Computed values

With HSE06, we obtain for the In_Hf-Y_Hf complex in monoclinic HfO₂ (spin-1/2 center with charge -1 and roughly C1 symmetry) (remark: this charge is never the stable one) a net spin on all the Hf atoms of -0.03 electrons, a net spin on all the In atoms of 0.00 electrons, a net spin on all the O atoms of 1.03 electrons and a net spin on all the Y atoms of 0.00 electrons. Calculations on CoCl(ads) on (Co,Si)-terminated CoSi(100) with CH₃(ads) already present at 6.8 nm⁻² (1.17 nm² of surface per periodic cell) with rev-vdW-DF2 (remark: the layer rearranges into a higher form than its reference, and a lower one may exist) yield a shortest bond from adsorbate Co to surface Si of 2.17 Å, a shortest bond from adsorbate Co to surface Co of 2.42 Å, a shortest bond from adsorbate Cl to surface Co of 2.28 Å and a Co-Cl bond length within the adsorbate of 2.19 Å. Calculations on the reaction O(surface) + H2S(g) → S(surface) + H2O(g) on amorphous Al₂O₃ with 5.4 S-for-O substitutions per nm² on its originally clean surface (simulation cell with a 1.11 nm² cross-section parallel to the surface) with rev-vdW-DF2//r2SCAN+rVV10 (remark: not checked against measurements; a rebuilt layer, which a real surface needn't reach; one patch of a glass that a learned potential made) yield a mean reaction energy (from zero up to this coverage) of 0.53 eV and a mean reaction energy (from 2.7 per nm² up to this coverage) of 0.80 eV. Calculations on ZrO₂ + 6.25 at.% La + 6.25 at.% Ta (cation basis), orthorhombic Pbca, antipolar (Zr₂₈La₂Ta₂O₆₄ SQS supercell, one configuration, matched to the polar phase's (001) plane at -2% biaxial strain, own lowest-energy orientation) with PBEsol (remark: not checked against measurements) yield an energy relative to the polar Pca21 film of -38.1 meV per formula unit. With r2SCAN, we obtain for interstitial O near the interface of Al2O3 on Ga-terminated GaAs(001) (1.4 Å into the amorphous Al2O3 from interface 2, the lower cation-terminated (001) face of GaAs against Al2O3, bonded to 1 Al + 1 O at charge 0, bonded to 1 Al + 1 Ga at charge -2) (remark: one site in one model; shallow levels aren't counted) a stable charge across the gap of GaAs of -2 e. Calculations on a Ga atom (bonded to 4 O; 2.69 Å from the defect) at interstitial H (charge -1; as H on metal; nearest metals Ga at 1.7 Å, Zn at 1.8 Å, Ga at 2.7 Å, Ga at 3.1 Å and In at 3.2 Å) in non-crystalline In–Ga–Zn oxide with [In]:[Ga]:[Zn] = 2:3:1 with LAK on r2SCAN geometries (remark: such values missed their lab check; a learned potential made the glass; usually not the lowest form at this charge) yield a quadrupole coupling C_Q of ⁷¹Ga of -14.9 MHz. Calculations on an O atom (bonded to 1 In, 1 Ga and 1 Zn; 3.91 Å from the defect) at interstitial H (charge -1; as H on metal; nearest metals In at 1.7 Å, Ga at 1.8 Å, Ga at 2.5 Å, Zn at 3.1 Å and Ga at 3.4 Å) in amorphous In-Ga-Zn oxide (In:Ga:Zn = 1:2:1) with LAK on r2SCAN geometries (remark: such values missed their lab check; a learned potential made the glass; usually not the lowest form at this charge; includes a lasting rearrangement of the glass) yield a quadrupole coupling C_Q of ¹⁷O of 5.60 MHz. Calculations on an N atom (bonded to 2 H and N) of intact adsorbed N2H4 on bare (0001) β-Si₃N₄ (coverage 0.67 × 10¹⁴ cm⁻²) with HSE06 ΔSCF on r2SCAN+rVV10 geometries (remark: its lab check passed, but had no case like this; the surface is metastable, as it has a lower form) yield a core-level N 1s binding energy (from the vacuum level of the adsorbate-free surface, calibrated to one measured line) of 406.44 eV and a core-level N 1s binding-energy shift (relative to the substrate's own line) of 3.78 eV. With r2SCAN+rVV10, we obtain for a Pca2_1 ZrO₂ (111) slab in vacuum (6 cation layers) (polar axis c, 1 OH⁻ on the positive face and 1 H⁺ on the negative face, with 1 Sr for Zr and 1 O vacancy per 46 Å² cell, dopants in the middle layers) (remark: not checked against measurements; the doped film is only metastable) a solution energy (taking up rock-salt SrO and giving off monoclinic ZrO2) of 1.165 eV per Sr. With a mean-field microkinetic model on r2SCAN+rVV10//rev-vdW-DF2 (worse than guessing on published processes), we obtain for thermal ALD of MoSi2 on Mo/Si-terminated tetragonal MoSi2(110) from MoF5, then SiCl4, then H2 (doses: 10 Pa for 2 s then 100 Pa for 10 s then 100 Pa for 10 s, with 5 s purges) (remark: this model missed its lab check; growth from the precursor alone may be false; self-limited growth, off the film's composition) a net Mo growth per cycle (400 °C) of 3.4 atoms/nm² and a net Si growth per cycle (400 °C) of 0.00 atoms/nm². Calculations on an O atom (bonded to 1 In and 3 Zn; 3.28 Å from the defect) at an O vacancy holding one H (charge -1; as H on metal; the missing O was bonded to 5 Zn; nearest metals Zn at 1.8 Å, Zn at 1.9 Å, Zn at 2.1 Å, Zn at 2.2 Å and Zn at 2.3 Å) in amorphous In-Zn oxide (In:Zn = 1:2) with HSE06 on r2SCAN geometries (remark: such values missed their lab check; a learned potential made the glass; it may ionize in a larger cell; metals trap two of the electrons, and in HSE06 such forms are almost never as stable as charge +1) yield a quadrupole coupling C_Q of ¹⁷O of -1.47 MHz. Calculations on a Re_Ta center in ferroelectric TaLiO₃ (Δμi = 0 for all elements, relative to the elemental phases) with r2SCAN with HSE06 band edges (remark: not checked against measurements) yield a formation energy with Fermi level in mid gap of 4.98 eV and a most stable charge with Fermi level in mid gap of 2 e. With optB88-vdW//rev-vdW-DF2, we obtain for Cu(cyclo[CH2CH2CHCHCH2CHCHCH]) adsorbed on Al/Cu-terminated θ-CuAl2(101) (remark: the same calculation in rev-vdW-DF2 missed its lab check) a formation energy (against Cu(s), CH4(g) and H2(g)) of 7.68 eV. Calculations on Y on Zr's site next to a vacancy of O in monoclinic ZrO2 [P21/c] (charge 0, spin 1/2, on the O site with 3 Zr at a mean 2.09 Å, about C1 symmetry, nucleus: Zr with 7 O at 2.06 to 2.27 Å, 3.4 Å from the atom with the most spin) with DD-PBE0 on HSE06 geometries (remark: hardly checked against measurements for such a metal; much of the isotropic part may be the PAW potential's error; the isotropic part is numerically unsure by about 3 MHz; the orbital term is left out, and may be large; the isotropic part lacks core polarization) yield an isotropic ⁹¹Zr hyperfine coupling a of -8.36 MHz. With ωB97X-D3(BJ), we obtain for gaseous Ta(CH3O)2(NH2)3 a dipole moment of 0.77 D. With PBEsol + non-self-consistent spin-orbit coupling on rescaled r2SCAN geometries, we obtain for a freestanding 3.04-nm-thick (112)-oriented thin film of tetragonal TaP [No. 109] (28 atomic layers thick, inequivalent surfaces, Ta termination on top, current in the [11-1] direction at 300 K) (remark: not checked against measurements; functionals differ widely on its moments) a ballistic conductance per width of 3.84 G₀/nm, a ballistic conductance per cross-sectional area of 0.0983 ×10¹⁵ S/m², a ratio to the bulk's ballistic conductance per area of 4.17 and a ratio to the bulk's conductivity (at the same constant relaxation time) of 2.60. Calculations on an N atom (bonded to 3 Si at 1.65 to 2.01 Å; 1.6 Å from the defect's centre; 3.7 Å into the amorphous Si3N4 from the interface at the N face (000-1) of Al0.25Ga0.75N) at an N vacancy (charge +1; 2.3 Å into the amorphous Si3N4 from the interface at the N face (000-1) of Al0.25Ga0.75N) in a stack of Si₃N₄ on the polar planes of Al₀.₂₅Ga₀.₇₅N with HSE06 ΔSCF (remark: atoms' shifts narrowly missed their lab check; one small model of the interface; includes a wider rearrangement of the stack; a bond of the stack has broken; a lower structure may be missing; includes this model's interface dipole) yield a core-level N 1s binding-energy shift (relative to the mean line inside the Al0.25Ga0.75N without the defect) of -0.06 eV. With r2SCAN+rVV10//rev-vdW-DF2, we obtain for the reaction AlH(CH3)2I* → AlH(CH3)I* + CH3* on Al/Cu-terminated η2-CuAl(001) (axes b < c < a) (remark: this method puts whole depositions too far uphill) a reaction energy (each species adsorbed separately) of -0.46 eV. Calculations on Bi at the coincidence interface of Cu(111) with N-terminated wurtzite AlN(000-1) (one solute atom per 0.72 nm², matched at 13:9 surface cells, rotated by 13.9°, AlN strained by -2.2% and -2.2%) with PBEsol (remark: the same calculation in r2SCAN missed its lab check; an idealized interface, with no sites tried inside the AlN; the cell's two interfaces act on each other across the thin layer; may depend strongly on the coverage; the fracture surfaces are metastable; the conductor would break within itself first) yield a Rice-Wang change in the work of separation per solute atom (negative if embrittling) (solute on the Cu fracture surface) of -1.42 eV. Calculations on the SnS₂/Al₂Se₃ heterobilayer with polar α-In₂Se₃-type Al₂Se₃ (1×1 SnS₂ on the octahedral side of a 1×1 polar layer, the latter strained to match with its dipole pointing away from the interface) with HSE06 on r2SCAN+rVV10 geometries (remark: not checked against measurements) yield a valence band offset (SnS2's edge minus the polar layer's) of -0.495 eV, a valence band edge of SnS2 relative to the vacuum below the polar layer of -5.349 eV, a conduction band offset (SnS2's edge minus the polar layer's) of -0.268 eV and a conduction band edge of SnS2 relative to the vacuum below the polar layer of -2.895 eV. Calculations on the Ti_Hf-v_Hf complex in hafnon (HfSiO₄) (charge 0, atom: Hf with 7 O at 1.96 to 2.23 Å, 3.7 Å from the defect) with r2SCAN yield a Bader charge of Hf (ground state) of 2.72 e and a change in the Bader charge of Hf (from the perfect crystal) of -0.02 e. With r2SCAN, we obtain for Co in place of Al at the RuAl(110) / TaN(0001) (WC-type, Ta-terminated) coincidence interface (A = 1.51 nm² per solute, coincidence lattice of 6:10 surface meshes, azimuthal rotation 24.7°, TaN strained by 1.6% and -0.5%) (remark: this method missed its lab check; an idealized interface, with no sites tried inside the TaN; its electronic state is unsure; the host has moments that may be an artifact; the conductor would break within itself first) a Rice-Wang change in the work of separation per solute atom (negative if embrittling) (solute on the TaN fracture surface) of 1.51 eV and a change in the work of separation per area (solute on the TaN fracture surface) of 0.16 J/m². With optB88-vdW on rev-vdW-DF2 geometries, we obtain for an ordered monolayer of the amine C8H19N (R-NH2 → RNH2*, R = octyl) on bare WC(0001), ending in W (remark: not checked against measurements; a small difference, which magnifies errors) a reaction energy per added molecule (on going from 3.90 to 4.55 per nm², negative if favourable) of -1.8 eV and a reaction energy per added molecule (on going from 4.55 to 5.47 per nm², negative if favourable) of -1.3 eV. Calculations on a Crᵢ center in rhombohedral AlLaO₃ (at the lowest point of the migration energy curve) with HSE06 (remark: rough, as the host's stress is far from linear; a rival form or path lies close; not checked against measurements) yield a relaxation volume (charge +2, Fermi level at the valence band top) of 18.5 Å³ and a relaxation volume (charge +2, Fermi level at the conduction band bottom) of 15.6 Å³. Calculations on cubic FeCo [No. 221] (tensile axis ∥ [111], all other σij = 0) with PBEsol (remark: past the first instability in PBEsol) yield a lowest phonon frequency (over a small supercell's wavevectors without the translations, negative if imaginary, at 20% tensile strain) of -0.90 THz. Calculations on the decomposition of *HCOOH to *HCO and *OH on CO-modified Mo(110) (CO coverage 10.7 nm⁻²) (1.12 nm² of surface per periodic cell) with r2SCAN+rVV10//rev-vdW-DF2 (remark: the same calculation in rev-vdW-DF2 missed its lab check on clean surfaces' barriers; the barrier may be too high, as the path starts above the reactants' lowest state; any barrier to entering the layer is left out) yield an energy of the transition state relative to the gas-phase reactant of -0.24 eV. With r2SCAN+rVV10, we obtain for a 2-atom zinc nucleus on the clean TaC(100) surface (no chemical reaction with the support) (remark: this method missed its lab check) an energy of the heaped or upright form less the flat-lying form of 1.09 eV. With r2SCAN, we obtain for a Ga atom (neighbours O at 1.80 and 1.83 Å; H at 1.90 Å; nearest metal Zn at 2.83 Å; 1.9 Å from the defect) with the most spin in its sphere at an O vacancy holding one H (charge 0; as H on metal; the missing O was bonded to 2 Ga and 1 Zn; nearest metals Ga at 2.1 Å, Ga at 2.5 Å, Zn at 2.7 Å, Ga at 3.4 Å and In at 3.4 Å) in underdense amorphous InGaZnO₄ of density 5.24 g/cm³ (remark: not checked against measurements; a learned potential made the glass; this method's Ga and In couplings were 30 to 70% too small in two measured radicals; the isotropic part lacks core polarization; this form is never the stable one in HSE06) an isotropic ⁶⁹Ga hyperfine coupling of 3346 MHz, a principal ⁶⁹Ga hyperfine value (smallest in size) of 3269 MHz, a principal ⁶⁹Ga hyperfine value (middle in size) of 3271 MHz and a principal ⁶⁹Ga hyperfine value (largest in size) of 3497 MHz. With r2SCAN+rVV10, we obtain for the reaction Si-O + HBr → Si-Br + H-O of one molecule with one Si-O bond in FSG (SiOF) with 7 at.% F (modeled as Si₃₆F₈O₆₈) (one bond chosen for product stability, 1.63 Å long, coordination 4 O at the attacked Si and 2 Si at the leaving O, angle at that O 128°) (remark: the glass is a bond-switching model; the highest of 2 saddles) a zero-point correction to the transition-state energy (relative to the free gas and the empty glass) of 0.13 eV. Calculations on the reaction Ru(Me-amd)2(CO)2* → Ru(CH3NC(CH3)NCH2)(Me-amd)(CO)2* + H* on Ru(10-15) precovered with 10.6 B per nm² (1.69 nm² cell, Me-amd: N,N'-dimethylacetamidinate) with harmonic transition-state theory on optB88-vdW//rev-vdW-DF2 (remark: the same calculation in rev-vdW-DF2 missed its lab check on clean surfaces' barriers; the barrier may be far too high, as the path may not begin at the reactant's lowest pose; the surface itself rearranges; the search may have missed a lower arrangement of the layer; may be too fast, as any rise to the separated fragments isn't counted) yield a log10 of the reaction probability per collision from the gas (300 °C) of 0.0. Calculations on the gas-phase protonolysis of the hfac ligand of Rh(hfac)(CO)₂ by HCl, forming RhCl(CO)₂ and Hhfac (Hhfac: hexafluoroacetylacetone (enol), hfac: hexafluoroacetylacetonate) with ωB97X-D3(BJ) yield a Rh-O distance (reacting bond in the first reactant) of 2.05 Å, a Rh-O Mayer bond order (reacting bond in the first reactant) of 0.74, a Hirshfeld charge on the Rh in the first reactant of 0.25 e, a H-Cl distance (reacting bond in the second reactant) of 1.28 Å and a H-Cl Mayer bond order (reacting bond in the second reactant) of 0.99. Calculations on Tc on Ga's site in wurtzite GaN (charge +1, spin 1/2, about Cs symmetry, nucleus: Tc with 4 N at 1.92 to 2.01 Å, part of the defect and with the most spin) with DD-PBE0 on HSE06 geometries (remark: not checked against measurements) yield a quadrupole coupling eQVzz/h of ⁹⁹Tc of -45.6 MHz.